First-principles data

interface between CuAl and AlGaN₂(0001̄)
functional: r²SCAN with HSE06 band edges
remark: this method failed its lab check
electron barrier height: 2.24 eV
hole barrier height: 1.94 eV

VRh on Ge(110)
functional: r²SCAN with HSE06 band edges
remark: this method failed its lab check
electron barrier height: 0.56 eV
hole barrier height: 0.09 eV

cubic CoSi(110)/orthorhombic LaYO₃(001) Schottky contact
functional: r²SCAN+rVV10 with HSE06 band edges
remark: this method failed a lab check: a barrier's change between two metals on one substrate
electron barrier height: 2.62 eV
hole barrier height: 3.73 eV

Ir(111) contact to monolayer ZrS₂
functional: r²SCAN+rVV10 with HSE06 band edges
remark: the sheet didn't stay whole; this method failed a lab check: a barrier's change between two contacts, against spectra
electron barrier height: 0.756 eV
hole barrier height: 1.23 eV